Simulation summary

Compound; Symmetry; System; Method; Remark; γ_surf [J m-2]
(021) TlAgBiF₆ surface; Cmmm; -; r²SCAN; -; 0.21
(110) TaMnAl surface; Imma; -; r²SCAN; -; 2.63
(221) Li₂Hf₂IrPtAlSn surface; Cc; -; r²SCAN; may be polar; 1.80
(10-10) LaMoN₃ surface; P31c; -; r²SCAN; -; 1.06
(0001) V₂Mn₂C₃ surface; R-3m; -; GGA-PBEsol; -; 2.00
Nb6BeSn; Pm-3; (211) surface; r²SCAN; -; 1.85
(013) CuBe₄Zn₃P₅ surface; Imm2; -; r²SCAN; -; 0.63
(10-10) Fr₂Te surface; P6₃/mmc; -; r2SCAN+rVV10; -; 0.25
(001) Ti₂Mo₂C₃ surface; C2/m; -; r²SCAN; -; 2.58
(310) BaTcO₃ surface; Pm-3m; -; r²SCAN; -; 1.51
TaPtCu; Pnma; (010) surface; r²SCAN; -; 1.93
(0001) ZnMnO₂ surface; P3m1; -; r²SCAN; may be polar; 1.25
ReB2-type MnB2; P63/mmc; (20-21) surface; r²SCAN; -; 2.70
(20-21) CuReN₂ surface; P6₃/mmc; -; r²SCAN; may be polar; 2.59
(11-20) ZrTaN₃ surface; R3c; -; r²SCAN; -; 1.77
Cs4TeS; P4/mmm; (201) surface; r²SCAN; -; 0.16
(210) MoMn₄C₂ surface; P2₁; -; r²SCAN; -; 2.00
(11-20) BaSrLaMnSiHF₄ surface; R3m; -; r²SCAN; -; 0.73
cubic perovskite BaMoO3; Pm-3m; (110) surface; r²SCAN; -; 1.40
(001) cobalt monogermanide surface; P2₁/c; -; r²SCAN; -; 1.08
(100) LiCa₄B₃N₆ surface; Im-3m; -; r²SCAN; -; 1.33
tetragonal CsN3; I4/mcm; (112) surface; r²SCAN; -; 0.15
(001) CuV₁₂O₃₀ surface; C2/m; -; r²SCAN; -; 0.19
Mn3AgAsTe2; Imm2; (001) surface; r2SCAN+rVV10; may be polar; 0.18
(20-1) NaCr₂W₂OF₁₁ surface; C2; -; r2SCAN+U; -; 0.78
(0001) Mo₂N₃ surface; P6₃/mmc; -; r²SCAN; -; 0.06
LiBe4P3; I-4m2; (001) surface; r²SCAN; may be polar; 1.24
Mg3Sb2; P-3m1; (01-11) surface; r²SCAN; -; 0.41
(100) LiBe₄H₄(BH₄)₅ surface; P-4; -; r²SCAN; -; 0.10
(102) LaMg₂H₇ surface; P4₁2₁2; -; r²SCAN; -; 0.64
(101) Li₃Be₂(PO₄)F₄ surface; P-4; -; r²SCAN; -; 0.67
(110) LaMnThOsO₇ surface; Imm2; -; r2SCAN+U; may be polar; 1.00